First-principles data

| formula | functional | remark | result |
|---|---|---|---|
| full-Heusler Co₂MnGe (110)/cubic BaZrO₃ (110) | r2SCAN+rVV10 | this method failed a lab check: work of separation | interface separation energy 1.50 J/m^2 |
| bilayer with MoSe₂ on top of PtTeS | r2SCAN+rVV10 | - | interlayer binding energy per unit area 16.8 meV Å⁻²; van der Waals gap 3.37 Å; interfacial dipole step ΔV -0.256 eV |
| tetragonal GeO₂ (110)/monoclinic AlNbO₄ (001) | r2SCAN+rVV10 | - | interface separation energy 0.918 J/m^2; minimum atom–atom distance between film and substrate 1.85 Å; interface dipole barrier 1.11 eV |
| P63/mmc MoS2(0001) on P-4m2 Ga2AsP(112) [zincblende (110)] | r2SCAN+rVV10 with HSE06 band edges | - | valence band offset of MoS₂ with respect to Ga₂AsP -0.222 eV; conduction band offset of MoS₂ with respect to Ga₂AsP -0.536 eV |
| cubic Ar (111)/cubic SiC₂N₄ (111) | r2SCAN+rVV10 | - | minimum atom–atom distance between film and substrate 3.29 Å |
| P4/mmm TiAl(001) on P63/mmc PtSb(10-10) | r2SCAN+rVV10 | - | interface separation energy 3.31 J/m^2; minimum atom–atom distance between film and substrate 2.63 Å; contact potential difference Φ(TiAl) − Φ(PtSb) 0.0387 eV |
| anti-ThCr2Si2-type La₂BiO₂ (101)/fcc Cu (110), fit 2 | r2SCAN+rVV10 | - | interface separation energy 1.51 J/m^2; minimum atom–atom distance between film and substrate 2.10 Å; contact potential difference Φ(La₂BiO₂) − Φ(Cu) -1.28 eV |
| Pmmn RuB2(001) on Pm-3m BaZrO3(100) | r2SCAN+rVV10 with HSE06 band edges | this method failed a lab check: a barrier's change between two metals on one substrate | n-type Schottky barrier 1.61 eV; p-type Schottky barrier 3.07 eV |
| face-centered cubic Au (111)/cubic RbBr (100) | r2SCAN+rVV10 | this method failed a lab check: work of separation | interface separation energy 0.415 J/m^2 |
| face-centered cubic Au (111) contact on trigonal SrMg₂Bi₂ (0001) | r2SCAN+rVV10 with HSE06 band edges | this method failed a lab check: a barrier's change between two metals on one substrate | n-type Schottky barrier 0.771 eV |
| C49-TiSi2 on AlGaAs2(001) | r²SCAN | - | specific interfacial energy 0.424 J/m^2 |
| film of TiN on AlGaSb₂ (110) | r2SCAN with HSE06 band edges | this method failed a lab check: a barrier's change between two contacts on one III–V crystal; this method failed a lab check: a barrier's change between two nitrides or other such compounds on Si or Ge | n-type Schottky barrier 0.580 eV; p-type Schottky barrier 0.268 eV |
| rhombohedral AlF₃ (011̄2)/cubic CaO (100) | r2SCAN+rVV10 | - | interface separation energy 0.368 J/m^2; minimum atom–atom distance between film and substrate 2.40 Å; interface dipole barrier 0.0230 eV |
| film of Cu on Si (111) | r²SCAN | - | specific interfacial energy 0.695 J/m^2 |
| matlockite-type BaHBr (001)/CrVO4-type InVO₄ (112) heterojunction | r2SCAN+rVV10 with HSE06 band edges | - | valence band offset of BaHBr with respect to InVO₄ 1.39 eV; conduction band offset of BaHBr with respect to InVO₄ 0.818 eV |
| rhombohedral CdCl₂ (0001)/monoclinic BiO₂ (111) heterojunction | r2SCAN+rVV10 with HSE06 band edges | - | valence band offset of CdCl₂ with respect to BiO₂ -0.815 eV; conduction band offset of CdCl₂ with respect to BiO₂ 1.74 eV |
| α-Li₂O (111)/o-Zr₃N₄ (100) | r2SCAN+rVV10 | - | interface separation energy 1.38 J/m^2; minimum atom–atom distance between film and substrate 1.93 Å; interface dipole barrier -2.17 eV |
| body-centered cubic W (100)/B1 MgO (100) | r2SCAN+rVV10 | - | minimum atom–atom distance between film and substrate 2.36 Å; interface dipole barrier 2.52 eV |
| monolayer phosphorene on TaSe2 | r2SCAN+rVV10 | - | work of separation without relaxation 0.307 J/m^2; equilibrium interlayer distance deq 3.41 Å; WF of the contact 5.60 eV; vacuum-level shift ΔE_vac upon sheet adsorption -0.357 eV |
| Si0.96875Ge0.03125/Si0.5Ge0.5 on Si0.75Ge0.25(001) | HSE06 + SOC | - | conduction band offset of Si₀.₅Ge₀.₅ with respect to Si₀.₉₆₈₇₅Ge₀.₀₃₁₂₅ 0.317 eV; valence band offset of Si₀.₉₆₈₇₅Ge₀.₀₃₁₂₅ with respect to Si₀.₅Ge₀.₅ -0.385 eV; theoretical band gap Eg of Si₀.₉₆₈₇₅Ge₀.₀₃₁₂₅ 0.970 eV; theoretical band gap Eg of Si₀.₅Ge₀.₅ 0.902 eV |
| F-43m AlAs(100) on F-43m GaAs(100), fit 2 | r2SCAN+rVV10 | - | minimum atom–atom distance between film and substrate 2.44 Å; interface dipole barrier 0.0666 eV |
| monolayer WSSe (Se side down) on Ca2N | r2SCAN+rVV10 | - | work of separation without relaxation 0.964 J/m^2; equilibrium interlayer distance deq 2.75 Å; WF of the contact 3.56 eV; vacuum-level shift ΔE_vac upon sheet adsorption 0.922 eV |
| tetragonal AgAlS₂ (101)/orthorhombic Zn₂SnO₄ (010) [spinel (110)] | r2SCAN+rVV10 | - | interface separation energy 1.32 J/m^2; minimum atom–atom distance between film and substrate 1.72 Å; interface dipole barrier 0.888 eV |
| Si0.6875Ge0.3125/Si0.84375Ge0.15625 on Si(001) | HSE06 + SOC | - | conduction band offset of Si₀.₈₄₃₇₅Ge₀.₁₅₆₂₅ with respect to Si₀.₆₈₇₅Ge₀.₃₁₂₅ -0.0578 eV; valence band offset of Si₀.₆₈₇₅Ge₀.₃₁₂₅ with respect to Si₀.₈₄₃₇₅Ge₀.₁₅₆₂₅ 0.163 eV; theoretical band gap Eg of Si₀.₆₈₇₅Ge₀.₃₁₂₅ 0.896 eV; theoretical band gap Eg of Si₀.₈₄₃₇₅Ge₀.₁₅₆₂₅ 1.00 eV |